Calculated properties

ordered MgHfPt$_2$Sb$_{0.5}$As$_{1.5}$ (space group C2, no. 5) by DFT-r2SCAN -> minimum distance from Mg to its nearest neighbors 2.663 angstrom, first-shell Mg bond distance (max.) 3.103 angstrom
LiScHf$_2$O$_6$ (space group R3, no. 146), on the lattice of LiScPb2O6 by DFT-r2SCAN -> calculated energy band gap 5.08 eV
OsSbP (space group Pmn2$_1$, no. 31) by DFT-PBEsol (remark: without LO-TO splitting) -> maximum zone-center phonon frequency (no LO-TO splitting) 460 cm^-1
Fe3N2 (space group I4/mmm), no spin by rSCAN -> electronic density of states near the Fermi level (within about 0.4 eV) 1.466 states/eV per atom